Simulation summary

formula, case, method, remark, In 1s XPS binding energy shift (initial-state approximation) referenced to the mean of all In sites in the defect-free film [eV], defect-induced initial-state shift in the In 1s binding energy of the same atom [eV]
low-density amorphous structure of InGaZnO4 at 5.24 grams per cubic centimetre, "In atom (bonded to 5 O; 2.67 Å from the defect) at interstitial H (charge -1; as a hydroxyl; nearest metals In at 2.5 Å, In at 2.7 Å, Zn at 2.8 Å, In at 2.8 Å and In at 3.1 Å)", r2SCAN, "not checked against measurements; a learned potential made the glass; metals trap two of the electrons, and in HSE06 such forms are almost never as stable as charge +1; includes a lasting rearrangement of the glass; without the cell's charged background, about 0.2 eV higher per unit of positive charge; with the core hole its sign may differ", 0.29, 0.24